Calculated properties

CRu16 (space group P-3m1), NM calculation
functional: DFT (r2SCAN)
ΔHf: 0.10 eV per atom

AgCaP (space group P-62m)
functional: DFT (r2SCAN)
ΔHf: -0.88 eV per atom